{"compound": "clean m-HfO₂(-111)", "system": "O atom (in C12H10Co2O6; bonded to C, and to Hf of the surface; O-C 1.17 Å, O-surface Hf 2.55 Å; one of 2 alike) of reacted dicobalt hexacarbonyl tert-butylacetylene (rearranged), coverage 0.76 per nm²", "method": "HSE06 ΔSCF on r2SCAN+rVV10 geometries", "remark": "not checked against measurements; other products may be lower; less sure, as electrons probably drifted into a level that the hole pulls down", "core-level O 1s binding-energy shift (relative to O bonded to C in gaseous CCTBA) [eV]": -0.69}
{"compound": "(101) face of alpha-cristobalite SiO₂ carrying 4.9 hydroxyls per square nanometre as single silanols", "system": "O atom (in GeH3O3; bonded to O and Ge) of the adsorbed product of the step O-GeH3* + O3 → O-GeH2(OOOH)* (earlier: Ge2H6 binds at O-H and loses GeH3 as GeH4; GeH3 = germyl), coverage 0.61 per nm²", "method": "PBEsol ΔSCF on r2SCAN+rVV10 geometries", "remark": "not checked against measurements; the product may have lower forms", "O 1s binding energy shift relative to O bonded to O in gas-phase O₃ [eV]": -3.06}
{"compound": "beta-gallium(III) oxide", "space_group": "C2/m, no. 12", "system": "(Hf_Ga + Oᵢ) complex, charge -1, on the Ga site with 6 O at 1.94 to 2.07 Å, atom: O with 2 Ga at 1.91 to 1.92 Å, 1 Hf at 2.04 Å and 4 O at 2.28 to 2.47 Å, part of the defect", "method": "HSE06 ΔSCF on r2SCAN geometries", "remark": "such values missed their lab check", "O 1s BE shift referenced to the mean over O sites in the pristine host [eV]": -2.24}
{"compound": "a-In–Ga–Zn–O with cation ratio In:Ga:Zn = 2:1:2", "system": "O atom (of those within 4 Å) whose 1s level changes most at an O vacancy holding two H (charge 0)", "method": "LAK ΔSCF on r2SCAN geometries", "remark": "not checked against measurements; a learned potential made the glass; some sites include a lasting rearrangement of the glass", "average O 1s chemical shift from the mean oxygen binding energy in the defect-free film (7 sites) [eV]": -0.07, "O 1s core-level binding energy shift relative to the O average in the defect-free film (minimum over 7 sites) [eV]": -0.78, "O 1s BE shift vs. the defect-free film's O mean (highest of 7 sites) [eV]": 0.74, "site-to-site variation (1σ) in the O 1s core-level shift across 7 sites [eV]": 0.51}